Simulation summary

At the AM05 level, MgHgSi2P4 [I-4] shows a calculated maximum bandgap in the neighbourhood of the Fermi energy of 1.490 eV and a calculated highest occupied to lowest unoccupied eigenvalue gap of 1.490 eV. At the r2SCAN+D3(BJ) level, NbMoSe3Te [Pmn21] shows a unit-cell parameter a of 3.437 angstrom, a lattice constant b of 5.952 angstrom, a length of lattice vector c of 13.19 angstrom, a ρ_calc of 6.810 g/cc, an average nearest-neighbour interatomic distance of 2.586 angstrom and an average layer-to-layer distance of 6.597 angstrom. According to r²SCAN, a Tl_Pb center (site 1 of 2) in Pb₃O₄ [Pbam] (8.33% Tl) (remark: doubtful) has a unit-cell parameter a of 6.852 angstrom and a lattice constant b of 9.942 angstrom. According to r²SCAN, a (100) film of SrZn2Al2 (about 8 Å thick (on the ordered crystal's own axes)) (remark: doubtful) has an average DOS within approximately ±0.2 eV of the Fermi level of 0.431 states/eV per atom. At the r2SCAN+SOC level, a V_Ga× center (site 3 of 8) in ordered GaP₀.₃₇₅As₀.₅Sb₀.₁₂₅ [Pm] (32-atom cell, from the pure elements) (remark: doubtful) shows a formation enthalpy of 3.05 eV. According to PBEsol, a neutral Li-on-Mn antisite in LiMnO2 [Fddd] (32-atom cell) has a cell spin magnetic moment of 4 Bohr magnetons and a max. atomic spin moment m_s of 3.170 Bohr magnetons. According to HISS, the (001) surface plane of GaAg₆Au₅ [Immm] (6.0 Å film) (remark: doubtful) has an average DOS within approximately ±0.2 eV of the Fermi level of 0.286 states/eV per atom. When Ni (Fm-3m) is measured, the mean surface energy is 2.28 J/m². According to PET-OMat-S (machine-learned potential), the (111) surface of Ni [Fm-3m] (14.0 Å film) has a γ_surf of 2.04 J/m². At the r²SCAN level, ordered Mg₀.₅Cd₀.₂₅Zn₀.₂₅O [I4̄2m] shows a calculated energy gap of 1.91 eV. According to PBEsol, the (100) surface of Hf4CN [I41md] (3.8 Å film) has a γ_surf of 2.43 J/m². According to MACE-MPA-0 (machine-learned potential), Sn₃Y₄La₂O₂ [I4/mmm] has a second-order elastic constant C44 of 30.09 GPa, a VRH Poisson's ratio of 0.254, a longitudinal acoustic velocity (polycrystalline average) of 4.208 km s⁻¹, a v_t (polycrystal) of 2.417 km s⁻¹ and a θ_D from the mean sound velocity of 270.2 K. At the r²SCAN level, the (112̄0) surface plane of GaB₂P₂Sb [P3m1] (7.2 Å film) shows a γ_surf of 0.83 J/m². According to PBEsol, the (110) surface plane of Ni₂Hf₃Si₄ [C2/m] (10.7 Å film) has a γ_surf of 2.11 J/m². At the SG4 level, SnInCo₂La₁₀ [I4/mmm] shows an average DOS within approximately ±0.4 eV of the Fermi level of 1.169 states/eV per atom. At the HSE06 level, a V_Br× center in RbGeFBr₂ [P2₁/m] (40-atom cell) shows a mean outward displacement of first-shell atoms from the defect site of -0.359 angstrom and a largest displacement magnitude among host-lattice atoms of 0.397 angstrom. According to r2SCAN+rVV10+SOC, the (112̄0) surface plane of InSbSe₂ [R3̄m] (10.4 Å film) (remark: doubtful: it includes the strain energy of another functional's geometry) has a γ_surf of 0.49 J/m². At the PBEsol level, a Srᵢ× center in V₂Sr₂O₇ [P1̄] (44-atom cell) shows a cell spin magnetic moment of 2 Bohr magnetons and a max. atomic spin moment m_s of 0.536 Bohr magnetons. At the HISS level, MgSc3Ru2 [P4/mmm] shows an average DOS within approximately ±0.4 eV of the Fermi level of 0.445 states/eV per atom. According to optB88-vdW, Mg3Y3LuCo2 [Pm] has an average DOS within approximately ±0.4 eV of the Fermi level of 0.913 states/eV per atom. At the r²SCAN level, a Bi_Te center (site 5 of 7) in HgCd₅MgTe₇ [P1] (1 in 14) shows a substitution energy E_sub of 2.09 eV. At the PET-OMat-S (machine-learned potential) level, SnRuMn₂ [F4̄3m] shows a mean atomic volume of 15.4 Å3/atom. According to PET-OMAD-S (machine-learned potential), an In_Al center in Al₂Pt₂MgCa [P3̄m1] (1 in 12) has a substitution energy E_sub of 0.45 eV. According to r²SCAN, Sc₅SiS₅ [C2/m] has a mean atomic volume of 19.8 Å3/atom. At the mBEEF level, a V_N× center (site 3 of 8) in ordered In₀.₁₂₅Al₀.₈₇₅N [Pm] (32-atom cell, from the pure elements) (remark: doubtful: it includes the strain energy of another functional's geometry) shows a formation enthalpy of 4.53 eV.